Computed values

Task: estimate the HSE06 hybrid DFT result for SrCaAl₄Po₈ (space group P422, #89).
Answer: excess enthalpy over a mechanical mixture of I422 SrAl₂Po₄ and I422 CaAl₂Po₄ 0.271 meV/atom